Calculated properties

* trigonal SiH (P-3m1): HSE06+D3 calculated least direct gap 2.80 eV, density 1.57 g/cm³
* tetragonal MgCdS₂ (P-4m2): HSEsol calculated least direct gap 3.09 eV, calculated band gap with spin-orbit coupling 3.07 eV, density 3.56 g/cm³, energy above competing phases 32 meV/atom
* wurtz-stannite Cu₂ZnSiS₄: hybrid DFT (HSE06) calculated least direct gap 2.67 eV; vs experiment: smallest direct gap = 3.32 eV (wurtz-stannite, 300 K)
* monoclinic Ba₁₁Bi₄Te₅ (Cc): hybrid DFT (HSE06) calculated least direct gap 1.61 eV, calculated band gap with spin-orbit coupling 1.16 eV
* tetragonal GeSi₃O₈ (P-4): hybrid DFT (HSE06) calculated least direct gap 7.02 eV, calculated band gap with spin-orbit coupling 7.01 eV
* AlTe (P21/c): hybrid DFT (HSE06) calculated least direct gap 2.31 eV
* triclinic CuHf₃V₈O₂₄ (P-1): hybrid DFT (HSE06) calculated least direct gap 2.75 eV, density 4.85 g/cm³, energy above competing phases 40 meV/atom
* NaTaSeS (P63mc): hybrid DFT (HSE06) calculated least direct gap 1.86 eV, calculated band gap with spin-orbit coupling 0.94 eV
* monoclinic BiAlTe₃ (P2₁/m): hybrid DFT (HSE06) calculated least direct gap 1.09 eV, calculated band gap with spin-orbit coupling 0.44 eV
* orthorhombic InGaTe₂ (Pbca): hybrid DFT (HSE06) calculated least direct gap 1.17 eV, calculated band gap with spin-orbit coupling 1.04 eV
* Cu2ZnSiTe4 (I-4): hybrid DFT (HSE06) calculated least direct gap 1.55 eV, calculated band gap with spin-orbit coupling 1.20 eV, density 5.63 g/cm³, energy above competing phases -11 meV/atom; vs experiment: Cu2ZnSiTe4 (stannite, I-42m): density = 5.77 g/cm³ (300 K, X-ray); Cu2ZnSiTe4 (tetragonal, I-42m): band gap = 1.47 eV
* orthorhombic HgMnTeO₆ (Pna2₁): hybrid DFT (HSE06) calculated least direct gap 2.87 eV